Computed values

aqueous ionization of [CdF(H$_{2}$O)$_{5}$]⁺ to [CdF(OH)(H$_{2}$O)$_{3}$] and H⁺ accompanied by H$_{2}$O loss; PBE0-D3(BJ)/SMD//B3LYP-D4 with no outer waters and a literature proton hydration energy (remark: the same calculation in ωB97M-V/SMD missed its lab check; the method's mean absolute error on like measurements is 4.1 log units; a structure keeps a stray imaginary mode); acidity constant pK_a at 25 °C: 11.6
a-SiO$_{2}$ with OH coverage of 4.1 nm⁻², C atom (in a molecule with no bond to the surface; bonded to 3 H and Ga; C-Ga 1.98 Å; one of 2 alike) of intact adsorbed GaMe3, adsorbed at an areal density of 0.69/nm²; HSE06 ΔSCF on r2SCAN+rVV10 geometries (remark: its lab check passed, but had no case like this; one small patch, and a learned potential made the glass; the surface is metastable, as it has a lower form); C 1s binding energy (referenced to the vacuum level of the adsorbate-free surface, calibrated to one measured line): 289.13 eV
bare Si(100), with buckled dimers (p(2×2)), O atom (bonded to C, and to Si of the surface) of intact adsorbed CF3COOH, coverage 0.85 per nm²; r2SCAN on r2SCAN+rVV10 geometries (remark: at best metastable, as a reacted form is lower); Bader charge on O in the ground state: -1.33 e; atoms-in-molecules (AIM) charge on O with the core vacancy present and its charge counted: -0.79 e; ΔN$_{Bader}$ of the adsorbate (core-hole state minus ground state, overestimates charge transfer): 0.32
β-Ga2O3 (C2/m), interstitial O next to interstitial O, in its lowest form at each charge; HSE06 (remark: not checked against measurements); ε(+2/0) − E$_{VBM}$ at ΔV/V = -1.5% (hydrostatic): 1.367 eV; ε(+2/0) − E$_{VBM}$ at ΔV/V = +1.5% (hydrostatic): 1.327 eV; defect level E(+2/0) − E$_{v}$, (001) biaxial strain of -2%: 1.187 eV; defect level E(+2/0) − E$_{v}$, (001) biaxial strain of +2%: 1.410 eV; (+2/0) charge transition level above the VBM at -1% strain under uniaxial stress along [100]: 1.323 eV; (+2/0) charge transition level above the VBM at +1% strain under uniaxial stress along [100]: 1.369 eV